Calculated properties

Formula	System	Functional	Remark	Binding energy of occupied level 2 counted down from the HOMO, degenerate levels counted once [eV]	Binding energy of occupied level 3 counted down from the HOMO, degenerate levels counted once [eV]	Binding energy of occupied level 4 counted down from the HOMO, degenerate levels counted once [eV]	Binding energy of occupied level 5 counted down from the HOMO, degenerate levels counted once [eV]	Binding energy of occupied level 6 counted down from the HOMO, degenerate levels counted once [eV]	Binding energy of occupied level 7 counted down from the HOMO, degenerate levels counted once [eV]
gaseous Al(MeCp)	name: (methylcyclopentadienyl)aluminium	G0W0@ωB97X-D3(BJ)//ωB97X-D3(BJ)	not checked against measurements	9.0	9.2	12.7	13.1	13.8	14.0
gaseous InCl2(OSiMe3)	name: dichloro(trimethylsiloxo)indium	G0W0@ωB97X-D3(BJ)//ωB97X-D3(BJ)	not checked against measurements	11.9	12.1	12.2	12.5	13.1	13.7